Simulation summary

When AlIn2AgAs2Te2 [P-4m2] is calculated with G0W0 from r2SCAN (with r2SCAN's spin-orbit coupling added), the theoretical direct bandgap Eg,dir (G0W0 with SOC) is 0.75 eV and the theoretical offset of the smallest direct gap above the band gap in G0W0 with SOC is 0.00 eV.
We ran r2SCAN on the (112) surface of strontium zinc tungstate (Sr2ZnWO6) [I4/m] and found that its surface energy γ is 1.09 J/m^2.
When Pt2ZnAl [P4/mmm] is calculated with r2SCAN, the volumetric mass density is 14.06 g/cm3, the decomposition energy (negative if stable) is 15 meV/atom, the energy of cohesion is 4.96 eV/atom and the density of states at the Fermi energy is 0.22 per eV per atom.
When the Ni5Ba6O15(01-12) surface [R32] is calculated with r2SCAN, the r2SCAN-calculated hydrogen adsorption energy ΔE_H is -2.247 eV.
When scandium aluminate perovskite is calculated with r2SCAN, the heat of formation is -3.58 eV/atom.
We ran r2SCAN+rVV10 on the GaCdSbS(010) surface [Pmn2_1] and found that its surface energy γ is 0.49 J/m^2.
When NiAsO3 [P-31m] (element: Li) is calculated with the filling of voids (a learned potential's choice of filling), the inserted Li per f.u. is 1.
When MoMg3O6 [R-3] is calculated with r2SCAN, the volumetric mass density is 4.07 g/cm3, the decomposition energy (negative if stable) is 61 meV/atom and the energy of cohesion is 5.40 eV/atom.